First-principles data

product complex of the gas-phase ligand exchange CoCl2 + Al(N(CH3)2)3 → Co(N(CH3)2)Cl + Al(N(CH3)2)2Cl, quartet spin state | ωB97X-D3(BJ) | Co-Cl distance (bond that the reaction breaks): 4.46 Å | Co-Cl Mayer bond order (bond that the reaction breaks): 0.00 | Al-N distance (bond that the reaction breaks): 1.94 Å | Al-N Mayer bond order (bond that the reaction breaks): 0.62 | Co-N distance (bond that the reaction forms): 2.00 Å | Co-N Mayer bond order (bond that the reaction forms): 0.58
product complex for the gas-phase ligand-exchange reaction CoCl2 + AlI3 → CoClI + AlClI2, quartet spin state | ωB97X-D3(BJ) | Co-Cl distance (bond that the reaction breaks): 2.46 Å | Co-Cl Mayer bond order (bond that the reaction breaks): 0.43 | Al-I distance (bond that the reaction breaks): 5.15 Å | Al-I Mayer bond order (bond that the reaction breaks): 0.00 | Co-I distance (bond that the reaction forms): 2.44 Å | Co-I Mayer bond order (bond that the reaction forms): 1.22